First-principles data

At the harmonic transition-state theory on RPBE//rev-vdW-DF2 level, CH2C(C)CCCH(ads) → CH2C(C)C(ads) + CHC(ads) on Ru(10-15) shows a log10 of the forward rate constant in s⁻¹ (200 °C) of 0.6, a log10 of the forward rate constant in s⁻¹ (300 °C) of 2.8, a log10 of the forward rate constant in s⁻¹ (400 °C) of 4.3 and a log10 of the backward rate constant in s⁻¹ (300 °C, per site at unit coverages) of -2.6.

According to harmonic transition-state theory on RPBE//rev-vdW-DF2, the decomposition of surface-bound CHCHCHCHCHCC to surface-bound CCHCHCHCHCC and hydrogen adatom on Mo(110) has a log10 of the forward rate constant in s⁻¹ (200 °C) of 7.9, a log10 of the forward rate constant in s⁻¹ (300 °C) of 8.8, a log10 of the forward rate constant in s⁻¹ (400 °C) of 9.4 and a log10 of the backward rate constant in s⁻¹ (300 °C, per site at unit coverages) of 5.4.